SevenNet-0 (machine-learned potential) predicts that Li2TaPO6 (space group R3) has a wavenumber of the lowest-lying optical phonon at the Brillouin zone centre (negative if imaginary) of 192.2 1/cm.